Computed values

Task: estimate the HSE06 result for O vacancy close to the Si(001)/HfSiO4 interface (HfSiO4 on the top face of Si(001), site bonded to 2 Hf plus 1 Si in the amorphous HfSiO4, 4.0 Å from interface 1) (remark: one site in one model).
Answer: net spin magnetic moment in charge state 0 0.00 μ_B and shortest Si-Hf distance across the vacancy in charge state 0 2.85 angstrom

Q: What does HSE06 give for oxygen-vacancy–hydrogen complex near the interface of an amorphous HfO2 film on amorphous SiO2 (0.8 angstroms inside the SiO2 (amorphous) from interface 1) (remark: one site in one model)?
A: The net spin magnetic moment in charge state 0 is 1 μ_B, the length of the shortest bond formed by the H atom, with Si, charge state 0 is 1.485 angstrom, the IAO partial charge on H (charge state 0) is -0.23 e and the largest local magnetic moment by Hirshfeld analysis, on Si, charge state 0 is 0.58 μ_B.

Task: estimate the HSE06 result for a Ga vacancy with added 3 H near the interface of Al2SiO5 on GaN(0001) (d = 3.5 Å into GaN, interface 1: Ga-polar GaN(0001)/Al2SiO5) (remark: one site in one model; its depth differs with its charge).
Answer: net spin magnetic moment in charge state +4 2 μ_B and largest local magnetic moment by Hirshfeld analysis, on N, charge state +4 0.77 μ_B

Task: estimate the HSE06 result for an F-decorated O vacancy near the Al2O3 interface on the In-terminated InAs(001) surface (0.4 Å into the amorphous Al2O3 from interface 1, the upper cation-terminated (001) face of InAs against Al2O3) (remark: one site in one model).
Answer: net spin magnetic moment in charge state +1 0.00 μ_B, length of the shortest bond formed by the F atom, with Al, charge state +1 1.780 angstrom and IAO partial charge on F (charge state +1) -0.54 e

Task: estimate the RPBE-D3(0) on r2SCAN+rVV10 geometries result for one H atom on free-standing graphene with a divacancy (saddle-point configuration for penetration) (remark: the spin state depends on the k-mesh).
Answer: net spin magnetisation 0.00 μ_B

Task: estimate the HSE06 result for Zn on Al's site near the interface of amorphous Al2O3 on amorphous InGa3Zn2O8 (0.2 Å into the amorphous Al2O3 from interface 2, at a site bonded to 4 O) (remark: one site in one model).
Answer: net spin magnetic moment in charge state 0 1 μ_B, length of the shortest bond formed by the Zn atom, with O, charge state 0 1.890 angstrom, IAO partial charge on Zn (charge state 0) 1.55 e and largest local magnetic moment by Hirshfeld analysis, on O, charge state 0 0.48 μ_B

Task: estimate the HSE06 result for an N vacancy with added H near the interface of Al2O3 on GaN(0001) (1.5 Å into the GaN from interface 1, the Ga face, (0001), of GaN against Al2O3) (remark: one site in one model; its depth differs with its charge).
Answer: net spin magnetic moment in charge state -1 1 μ_B, length of the shortest bond formed by the H atom, with Ga, charge state -1 1.633 angstrom, IAO partial charge on H (charge state -1) -0.15 e and largest local magnetic moment by Hirshfeld analysis, on Ga, charge state -1 0.20 μ_B

Task: estimate the HSE06 result for interstitial H defect near the a-SiO2/β-Ga2O3 interface with (010) orientation (depth of 3.4 Å in amorphous SiO2 from interface 1, 1 O neighbor(s) in charge state +1, 1 Si neighbor(s) in charge state -1) (remark: one site in one model; its depth differs with its charge).
Answer: net spin magnetic moment in charge state -1 0.00 μ_B, length of the shortest bond formed by the H atom, with Si, charge state -1 1.487 angstrom and IAO partial charge on H (charge state -1) -0.17 e

Q: What does HSE06 give for extra Li atom at an interstitial site near the amorphous SiO2/amorphous InGaZnO4 interface (0.7 Å into the amorphous SiO2 from interface 2, bonded to 3 O at charge +1) (remark: one site in one model)?
A: The net spin magnetic moment in charge state +1 is 0.00 μ_B, the length of the shortest bond formed by the Li atom, with O, charge state +1 is 1.851 angstrom and the IAO partial charge on Li (charge state +1) is 0.83 e.

Task: estimate the HSE06 result for the H-decorated V_O near the interface between SiO2 and the polar GaN surfaces (1.4 Å from the N-face GaN (000-1) interface (interface 2) into the amorphous SiO2) (remark: one site in one model).
Answer: net spin magnetic moment in charge state 0 1 μ_B, length of the shortest bond formed by the H atom, with Si, charge state 0 1.451 angstrom, IAO partial charge on H (charge state 0) -0.17 e and largest local magnetic moment by Hirshfeld analysis, on Si, charge state 0 0.47 μ_B

Task: estimate the HSE06 result for N on C's site with added H near the interface of nitrided SiO2 on the polar faces of 4H-SiC (depth 1.4 Å into 4H-SiC measured from interface 1, the (0001) Si face of 4H-SiC facing nitrided SiO2) (remark: one site in one model).
Answer: net spin magnetic moment in charge state 0 0.00 μ_B

Q: What does HSE06 give for V_O–2H complex near the interface of a-La2O3 on a-SiO2 (6.0 angstroms inside the SiO2 (amorphous) from interface 1) (remark: one site in one model; the passivant doesn't stay bonded at the defect; the defect moves or rebonds away from this site; its rebonding leaves an atom further out short of a bond)?
A: The net spin magnetic moment in charge state +3 is 1 μ_B and the largest local magnetic moment by Hirshfeld analysis, on Si, charge state +3 is 0.65 μ_B.

Task: estimate the HSE06 result for an O vacancy near the interface of Al2O3 on In-terminated InP(001) (1.1 Å into the amorphous Al2O3 from interface 1, the upper cation-terminated (001) face of InP against Al2O3, at a site bonded to 2 Al + 1 In) (remark: one site in one model).
Answer: net spin magnetic moment in charge state +1 1 μ_B, shortest Al-In distance across the vacancy in charge state +1 4.04 angstrom and largest local magnetic moment by Hirshfeld analysis, on In, charge state +1 0.43 μ_B

Q: What does HSE06 give for an N vacancy with added H near the interface of Si3N4 on the polar faces of GaN (1.2 Å into the amorphous Si3N4 from interface 1, the Ga face, (0001), of GaN against Si3N4) (remark: one site in one model; the passivant doesn't stay bonded at the defect)?
A: The net spin magnetic moment in charge state +2 is 0.00 μ_B, the length of the shortest bond formed by the H atom, with N, charge state +2 is 1.043 angstrom and the IAO partial charge on H (charge state +2) is 0.31 e.

Q: What does HSE06 give for substitutional Ga on the As site near the interface of Al0.25Ga0.75As grown pseudomorphically on GaAs(001) (distance from interface 1 into GaAs = 0.9 Å, 4 bonds to Ga) (remark: one site in one model)?
A: The net spin magnetic moment in charge state +2 is 0.00 μ_B, the d_min of the Ga atom (bond to Ga, q = +2) is 2.436 angstrom and the IAO partial charge on Ga (charge state +2) is 0.09 e.

Q: What does HSE06 give for a Ga vacancy with added 3 H near the interface of amorphous Al2O3 on β-Ga2O3(-201) (2.3 Å deep, β-Ga2O3 side of interface 1) (remark: one site in one model)?
A: The net spin magnetic moment in charge state 0 is 0.00 μ_B.

Task: estimate the HSE06+D3(BJ) result for an interstitial H atom close to the interface of amorphous Al2O3 with single-layer WSe2 (depth of 4.8 Å in amorphous Al2O3 from interface 1, 1 O neighbor(s) in charge state +1, 2 Al neighbor(s) in charge state -1) (remark: one site in one model).
Answer: net spin magnetic moment in charge state +1 0.00 μ_B, length of the shortest bond formed by the H atom, with O, charge state +1 0.972 angstrom and IAO partial charge on H (charge state +1) 0.40 e

Task: estimate the r2SCAN+rVV10 result for free-standing monolayer 1H-MoS2 with a vacancy of one Mo and three of its S neighbours (cut from the upper face) (periodic sheet of 77 atoms per cell) (remark: the defect has reconstructed, with an atom moved to another site).
Answer: net spin magnetisation 0.00 μ_B, radius of the widest straight channel through the sheet (to the nuclei) 1.73 Å and largest displacement of an atom as the defect relaxes 2.44 Å

Q: What does rev-vdW-DF2 on r2SCAN+rVV10 geometries give for one N atom on freestanding h-BN monolayer with a 4-atom nanopore (one B and its 3 nearest neighbours missing) (at the landing position) (remark: bonds of the sheet break open)?
A: The net spin magnetisation is 1 μ_B.

Task: estimate the HSE06 result for interstitial H in the GeO2/Ge(111) interface region (bonded to 2 Ge (charge +1) or 1 Ge (charge -1), 6.2 Å into Ge from interface 1) (remark: one site in one model).
Answer: net spin magnetic moment in charge state 0 1 μ_B, length of the shortest bond formed by the H atom, with Ge, charge state 0 1.682 angstrom, IAO partial charge on H (charge state 0) -0.07 e and largest local magnetic moment by Hirshfeld analysis, on Ge, charge state 0 0.22 μ_B

Task: estimate the HSE06 result for a Ga vacancy near the interface of HfO2 on GaAs(110) (5.0 Å into the GaAs from interface 2, the lower (110) face of GaAs against HfO2, at a site bonded to 4 As) (remark: one site in one model; a broken-symmetry spin state).
Answer: net spin magnetic moment in charge state -1 0.00 μ_B, shortest As-As distance across the vacancy in charge state -1 3.56 angstrom and largest local magnetic moment by Hirshfeld analysis, on As, charge state -1 -0.52 μ_B

Task: estimate the HSE06 result for vacant O site near the boundary between non-crystalline ZrO2 and non-crystalline Al2O3 (a-Al2O3 side, 0.0 Å from interface 1, local coordination 2 Al + 1 Zr) (remark: one site in one model).
Answer: net spin magnetic moment in charge state +2 0.00 μ_B and shortest Al-Al distance across the vacancy in charge state +2 3.45 angstrom

Q: What does HSE06 give for N on O's site with added H near the interface of amorphous Al2O3 on amorphous InGaZnO4 (6.6 Å into the amorphous InGaZnO4 from interface 2) (remark: one site in one model)?
A: The net spin magnetic moment in charge state +1 is 1 μ_B and the largest local magnetic moment by Hirshfeld analysis, on N, charge state +1 is 0.75 μ_B.

Q: What does HSE06+D3(BJ) give for an interstitial H atom close to the interface of amorphous Al2O3 with single-layer MoS2 (depth 0.1 Å in 1L-MoS2 (from interface 2), 1 O neighbours at q = +1, 1 Al neighbours at q = -1) (remark: one site in one model; its depth differs with its charge)?
A: The net spin magnetic moment in charge state +1 is 0.00 μ_B, the length of the shortest bond formed by the H atom, with O, charge state +1 is 0.958 angstrom and the IAO partial charge on H (charge state +1) is 0.42 e.